Computed values

MgLa3Ru (Pm-3m), +1% biaxial strain in the (001) plane, other dimensions held / DFT (r2SCAN) / average nearest-neighbor distance ⟨d_NN⟩: 3.009 Å / smallest first-neighbour distance of magnesium: 3.930 Å / maximum distance from Mg to its first-shell neighbors: 3.949 Å
TlAgCdS2 (P2/c, no. 13), at the lattice parameters of KAgCdS2 / DFT (r2SCAN) / average nearest-neighbor distance ⟨d_NN⟩: 2.578 Å / mean distance between the thallium site and the 6 closest atoms: 3.350 Å
ordered Hf0.25Zr0.75P (P-3m1, no. 164), +1.12% shear deformation between [11-20] and [1-100] / DFT (r2SCAN) / average nearest-neighbor distance ⟨d_NN⟩: 2.607 Å / smallest first-neighbour distance of phosphorus: 2.566 Å / maximum distance from P to its first-shell neighbors: 2.735 Å
HfPt2Se5Te (P3m1, no. 156), at the lattice parameters of VPt2Se5Te / rVV10 / average nearest-neighbor distance ⟨d_NN⟩: 2.618 Å / mean distance between the hafnium site and the 6 closest atoms: 2.784 Å
UNCl (P4/nmm), +3% uniaxial strain along [001], other dimensions held / DFT-PBEsol / average nearest-neighbor distance ⟨d_NN⟩: 2.511 Å / smallest first-neighbour distance of chlorine: 3.075 Å / maximum distance from Cl to its first-shell neighbors: 3.394 Å
Ag2CuAsTe4 (I-4), on the lattice of Ag2CuPTe4 / DFT (r2SCAN) / average nearest-neighbor distance ⟨d_NN⟩: 2.587 Å / mean distance between the arsenic site and the 4 closest atoms: 2.633 Å
SrRuO3 (Pnma), +1.5% shear strain between [100] and [010] / DFT (r2SCAN) / average nearest-neighbor distance ⟨d_NN⟩: 2.085 Å / smallest first-neighbour distance of oxygen: 1.981 Å / maximum distance from O to its first-shell neighbors: 1.991 Å
ordered HfSe1.75Te0.25 (P3m1, no. 156), (0001) in-plane biaxial strain of -4.5%, no out-of-plane cell relaxation / r2SCAN+D3(BJ) / average nearest-neighbor distance ⟨d_NN⟩: 2.648 Å / smallest first-neighbour distance of selenium: 2.610 Å / maximum distance from Se to its first-shell neighbors: 2.637 Å